First-principles data

SrPtZn₂ (space group R3̄m) was studied in DFT-r2SCAN, where its real part of the dielectric function at 633 nm equals -8.5 and its Im(ε) at 633 nm equals 11. C₁₂H₁₄N₂O₂S (space group P2₁) was studied in r2SCAN+rVV10, where its d_NN(C–S) equals 1.69 angstrom. Within r2SCAN + SOC, K₃IrCl₆ (space group P2₁/c) is found to have a spin-splitting energy ΔE (VB) of 0.00 meV, a valence-band linear Rashba/Dresselhaus spin-splitting coefficient of 0.00 eV Å, a SOC-induced conduction-band spin splitting of 0.00 meV and a spin-splitting strength α in the conduction band of 0.00 eV Å. RhPt₉Zn₂ (space group P4/mmm) was studied in DFT-r2SCAN, where its EFG V_zz (Rh) equals 2.34 ×10²¹ V/m², its quadrupole asymmetry parameter for rhodium equals 0.00, its EFG V_zz (Zn) equals -0.19 ×10²¹ V/m², its quadrupole asymmetry parameter for zinc equals 0.00, its magnitude of the Zn quadrupole coupling constant equals 0.565 MHz and its frequency of the uppermost Zn NQR line equals 0.170 MHz. Within DFT-r2SCAN, MgHfTi (space group Cmcm) is found to have a plasma energy ħω_p of 2.78 eV, an rms Fermi velocity ⟨v_F²⟩^(1/2) of 3.05 ×10⁵ m/s, an interconnect figure of merit ρλ of 20.3 ×10⁻¹⁶ Ω m², a smallest intraband plasma frequency of 2.58 eV, a largest intraband plasma frequency of 3.15 eV and a product of resistivity and electron mean free path along the most favourable axis of 15.7 ×10⁻¹⁶ Ω m². Within DFT-r2SCAN, B2 CoGa (space group Pm-3m) is found to have a real part of the dielectric function at 633 nm of 2.0 and an Im(ε) at 633 nm of 17. V5GaSi2 (space group I4/mcm) was studied in DFT-r2SCAN, where its R(450 nm) equals 51 %, its R(550 nm) equals 52 %, its R(633 nm) equals 54 % and its R(650 nm) equals 54 %. Recoil-free γ-ray resonance absorption by ruthenium-99 in Hf₆RuZn (space group I4/mmm) was studied in DFT-r2SCAN, where its Ru isomer shift δ (vs. Ru metal) equals 0.15 mm/s, its Ru quadrupole coupling constant equals -0.14 mm/s, its EFG V_zz (Ru) equals -1.86 ×10²¹ V/m² and its quadrupole asymmetry parameter for ruthenium equals 0.00.